Computed values

Task: estimate the DFT (r2SCAN) result for Ba2LuPO6 (Fm-3m) (under biaxial strain of -0.8% in the (001) plane).
Answer: minimum optical phonon frequency ω_min at the Γ point (imaginary modes negative) 140.3 cm^-1, orientationally averaged electronic relative permittivity εr,∞ 4.166, long-wavelength refractive index n∞ averaged over polarisation directions 2.041 and birefringence (ne − no) 0.002

Q: What does PET-OMAD-S (machine-learned potential) give for gallium arsenide (GaAs) (P63/mmc)?
A: The shear modulus (VRH average) is 11.48 GPa, the Young's modulus (Voigt–Reuss–Hill average) is 32.79 GPa, the second-order elastic constant C11 is 86.65 GPa, the second-order elastic constant C12 is 64.83 GPa, the second-order elastic constant C13 is 68.82 GPa and the second-order elastic constant C33 is 114.7 GPa.
As measured, GaAs (F-43m) has a Young's modulus of 117 GPa. As measured, GaAs (zincblende, F-43m) has a shear modulus of 48.8 GPa (isotropic polycrystal average).

Q: What does MACE-MPA-0 (machine-learned potential) give for TaVNi2Al2 (P-4m2) (remark: without LO-TO splitting)?
A: The top zone-centre optical mode is 292 cm^-1.

Q: What does PBEsol+SOC give for Pb3Ge7 (R3m) (using the Sn3Ge7 cell parameters)?
A: The computed electronic band gap is 0.00 eV.

Q: What does DFT (r2SCAN) give for TiAu3 (I4/mmm)?
A: The ρλ perpendicular to the c-axis is 9.833 10⁻¹⁶ Ω m² and the ρλ product along [001] is 14.13 10⁻¹⁶ Ω m².

Q: What does vdW-DF2 give for MnCoNi4 (Pmm2)?
A: The volume per atom is 12.1 Å3/atom.

Q: What does rSCAN give for AgIr7 (P4/mmm) (under biaxial strain of -1% in the (110) plane)?
A: The density of states N(E) averaged over approximately EF ± 0.2 eV is 0.850 states/eV per atom.

Task: estimate the DFT (r2SCAN) result for Pd2CuZn6 (P-62m).
Answer: theoretical density 8.916 g/cm3, mean distance to the closest neighbouring atom 2.584 Å, lattice constant a 7.284 Å, unit cell dimension c 2.710 Å and mean Cu-site bond distance (CN = 11) 2.599 Å

Task: estimate the hybrid DFT (HSE06) result for NbRh (P2/m) (under 12 GPa pressure).
Answer: computed electronic band gap 0.00 eV
In experiments on NbRh (L1_0, P4/mmm) at ambient pressure, the band gap is 0 eV (a metal, no gap).

Task: estimate the r²SCAN-L result for YLa (P-3m1) (remark: doubtful).
Answer: density of states N(E) averaged over approximately EF ± 0.2 eV 1.958 states/eV per atom and mean Fermi speed 1.889 10⁵ m/s

Task: estimate the PBEsol+SOC result for Mn2CoZn (P4mm) (under 5 GPa pressure).
Answer: magnetic moment per atom 1.54 μ_B/atom

Task: estimate the r²SCAN+D3(BJ) result for SAt (P-1) (using the SeAt cell parameters).
Answer: mean distance to the closest neighbouring atom 2.434 Å and mean first-shell distance ⟨R⟩ for the S site 2.063 Å